## Zr5Co4Zn (P4/mmm)
r2SCAN meta-GGA results
largest spin moment within a sphere: 1.56 μB

## CoGa2Se4 (I-4)
r2SCAN meta-GGA results
largest spin moment within a sphere: 2.36 μB

## BaAgMgF6 (C2/m)
r2SCAN meta-GGA results
largest spin moment within a sphere: 0.56 μB
mean spin splitting in the top 1 eV of filled states: 0.028 eV
mean spin splitting in the bottom 1 eV of empty states: 0.008 eV

## MgGaVO4 (P4_122)
r2SCAN+U results
largest spin moment within a sphere: 1.51 μB
mean spin splitting in the top 1 eV of filled states: 0.040 eV
mean spin splitting in the bottom 1 eV of empty states: 0.032 eV
best other order less best altermagnet: 0.2 meV per magnetic atom

## Mg2MnGa3 (Cmcm)
r2SCAN meta-GGA results
largest spin moment within a sphere: 3.18 μB

## CrCm6Ge2S14 (P1)
r2SCAN meta-GGA results
largest spin moment within a sphere: 6.71 μB

## CeAuAsO (P4/nmm)
r2SCAN meta-GGA results
largest spin moment within a sphere: 0.33 μB

## CsPb2MnCl8 (P-1)
r2SCAN+U+rVV10 results
largest spin moment within a sphere: 3.76 μB